DFT results

Mg4SSe2Te (P-4m2), +1.6% uniaxial strain along [110], other dimensions held
functional: DFT-HSE06
calculated lowest direct bandgap: 2.970 eV

BaMgAu2Zn (I-4m2)
functional: r2SCAN-L
DOS near EF (about ±0.2 eV): 0.417 states/eV per atom

Cu2In (Cmcm)
functional: DFT (LDA)
enthalpy of formation: 0.01 eV/atom
experiment: Cu2In (η, P63/mmc): formation enthalpy -24 kJ/mol

V4Ru6ZnIn (I4/mmm)
functional: DFT-PBEsol
isotropic aggregate VS: 3.239 km/s
Debye temperature ΘD from the average sound velocity: 450.7 K

YScB4 (Pmma), 2 + 2 superlattice
functional: DFT-r2SCAN
density: 4.398 g/cm³
average nearest-neighbor distance ⟨dNN⟩: 2.086 Å
lattice constant a: 3.219 Å
lattice constant b: 3.706 Å
cell length c: 11.21 Å
average bond length from Sc to its 12 closest atoms: 2.605 Å

Zr3Ti3Ge2Si (P-62m)
functional: PET-OMat-S (machine-learned potential)
remark: without LO-TO splitting
top zone-centre optical mode: 429 cm^-1

TiNb2Si6 (C222)
functional: WC
remark: doubtful: it includes the strain energy of another functional's geometry
enthalpy of formation: -0.63 eV/atom

KTlS3 (Cmc21), +2.25% shear strain between [001] and [010]
functional: DFT-PBEsol
lowest optical phonon frequency at Γ (imaginary shown as negative): 19.51 cm^-1